- non-crystalline In–Ga–Zn oxide with [In]:[Ga]:[Zn] = 4:1:1, In atom (bonded to 5 O; to 4 O without the defect; 3.71 Å from the defect) at an O vacancy holding two H (charge 0; as two H on metals; the missing O was bonded to 4 In; nearest metals In at 2.2 Å, In at 2.2 Å, In at 2.2 Å, In at 2.3 Å and In at 3.7 Å): LAK on r2SCAN geometries (remark: such values missed their lab check, which had only other elements; a learned potential made the glass; includes a lasting rearrangement of the glass) ¹¹⁵In C_Q 254 MHz
- paratellurite (tellurium(IV) oxide), Na interstitial: r2SCAN (remark: this charge state isn't settled) Na–O nearest-neighbour bond length for charge -1 2.15 angstrom
- the reaction Mo(EtCp)* → Mo* + (EtCp)* on Mo(110): r2SCAN+rVV10//rev-vdW-DF2 (remark: the same calculation in rev-vdW-DF2 missed its lab check) forward activation barrier from the adsorbed reactant 0.32 eV
- the second intermediate in the aqueous cleavage of the Si-C bond of SiF3-CH2SiH3 (a cluster model of SiC or SiCO) by F⁻, 3 further explicit waters, etchant at 1 mol/L, associative path; at this point: adduct: B3LYP-D4/C-PCM distance between the central Si and the leaving C 1.905 angstrom, Si–O bond distance (new bond) 2.038 angstrom, entering group–reaction centre–leaving group bond angle 180 deg
- a-Al$_{2}$O$_{3}$ (7.2 OH/nm²), reaction nPrCOOH → C4H7O2* + H* (by O-H scission; nPrCOOH = butanoic acid), surface cell area 1.11 nm²: rev-vdW-DF2//r2SCAN+rVV10 (remark: not checked against measurements; one patch of a glass that a learned potential made; the slab has a lower form) reaction energy with the products still adsorbed and the surface annealed, referenced to the separated reactants -1.35 eV
- gas-phase dissociative electron attachment e⁻ + OEt → HCHO + CH3⁻, parent molecule: ethoxyl radical: CCSD(T)//ωB97X-D3(BJ) (remark: not checked against measurements; a structure keeps a stray imaginary mode) thermochemical threshold at 0 K 0.41 eV
- hexagonal Hf (hafnium metal) (#194), Cu$_{i}$ migration: r2SCAN (remark: not checked against measurements; a lower path may be missing; activation energies built on it missed their lab check) migration energy along [001] 0.45 eV, upper bound on the migration barrier for three-dimensional diffusion 0.49 eV
- cubic ZrN (zirconium(III) nitride) (#225), free-standing (100) nanofilm (thickness 1.37 nm), 6-atomic-layer film with current flowing along [001] at 300 K: RPBE on rescaled r2SCAN geometries (remark: not checked against measurements) G$_{ball}$/W (ΔE$_{F}$ = -0.2 eV) 15.2 G₀/nm, G$_{ball}$/W (ΔE$_{F}$ = -0.1 eV) 15.1 G₀/nm, G$_{ball}$/W (ΔE$_{F}$ = +0.1 eV) 15.3 G₀/nm, G$_{ball}$/W (ΔE$_{F}$ = +0.2 eV) 16.1 G₀/nm
- initially bare Si0.5Ge0.5(100), with buckled dimers (p(2×2)), after adsorbing 1.6 HCl per nm², 1.23 nm² supercell: r2SCAN+rVV10 (remark: one random arrangement of the alloy) back bonds broken per computational cell 0.0
- H-covered Al0.25Ga0.75N(0001)-2×2 with N adatoms, reaction Mg(C5H5)2(g) + H* → MgC5H5* + C5H6(g) (exchange with a surface group; the molecule's C atom bonds to the surface group's H atom, and the rest of the molecule stays on the surface) at a surface N adatom, 1.04 nm² cell: RPBE//r2SCAN+rVV10 (remark: not checked against measurements; one random arrangement of the alloy) energy of reaction between isolated reactants and isolated products 0.67 eV, energy of the adsorbed products relative to the separated reactants, before desorption 1.20 eV, energy needed to release the adsorbed product into the gas phase -0.53 eV
- dissociative attachment process e + SeF$_{5}$ → F + SeF$_{4}$⁻ in the gas phase: PBE0-D3(BJ)//ωB97X-D3(BJ) (remark: not checked against measurements) thermochemical threshold at 0 K -1.06 eV
- V_O near the Al$_{2}$O$_{3}$/Si(001) interface, Al$_{2}$O$_{3}$ on the top face of Si(001), site bonded to 3 Al in the amorphous Al$_{2}$O$_{3}$, 4.3 Å from interface 1: TASK (remark: one site in one model; includes a wider rearrangement of the stack; not converged with the cell's size; an unsure charge correction; a lower structure may be missing; the same calculation in HSE06 missed its lab check) effective Hubbard correlation energy U of the defect at charge +1 -1.04 eV
- gaseous SiMe2(tBu), name: (tert-butyl)dimethylsilicon: ωB97M-V//ωB97X-D3(BJ) Si 3p component of the MO hosting the attached electron after geometry relaxation of the anion 62 %, Si 3s component of the MO hosting the attached electron after geometry relaxation of the anion 18 %, C 2p component of the MO hosting the attached electron after geometry relaxation of the anion 8 %, H 1s component of the MO hosting the attached electron after geometry relaxation of the anion 7 %, RMS radius of the excess-electron orbital in the relaxed anion 1.9 angstrom
- vacuum-separated ZrO$_{2}$ (112) slab containing 8 cation planes and constructed from the tetragonal structure (space group P42/nmc), indices based on a 3.6 × 3.6 × 5.2 Å unit cell, +3% in-plane biaxial strain, no adsorbates: HSE06 on r2SCAN+rVV10 geometries (remark: not checked against measurements; it may have no barrier to the lower form; only metastable; the k-mesh can miss a band edge) electron affinity from the bulk CBM, averaged over both surfaces 1.25 eV
- hexagonal GaN (gallium mononitride) (#186), I2-type BSF on (0001), p = 10×10²⁰ cm⁻³: HSE06 on r2SCAN geometries (remark: not checked against measurements) fault energy per unit area 70.5 mJ/m²
- amorphous InGaZnO$_{4}$ generated with a cooling rate of 270 K/ps, O atom (bonded to 1 In, 2 Ga and 1 Zn; 3.89 Å from the defect) at interstitial H (charge +1; as a hydroxyl; nearest metals Zn at 2.5 Å, Ga at 2.6 Å, In at 2.6 Å, Zn at 2.9 Å and In at 3.1 Å): LAK on r2SCAN geometries (remark: such values missed their lab check; a learned potential made the glass; the sign means little, as η is near 1) oxygen-17 quadrupolar coupling C_Q 2.04 MHz